Calculated properties

* (N2)_i in a-InGaZnO4, 0 charge state, N2 molecule, neither N coordinated to a metal cation: r²SCAN (remark: a learned potential made the glass) N-N bond length 1.093 Å, highest harmonic wavenumber of the defect's atoms, with the host held 2409 cm-1, mean Bader charge of that N -0.03 e
* interstitial molecular N2 in amorphous In-Ga-Zn-O with In:Ga:Zn of 2:1:2, charge 0, as an N2 molecule, with N bonded to In at 2.59 Å, and N bonded to no metal: r²SCAN (remark: a learned potential made the glass) N-N bond length 1.095 Å, highest harmonic wavenumber of the defect's atoms, with the host held 2369 cm-1, mean Bader charge of that N -0.05 e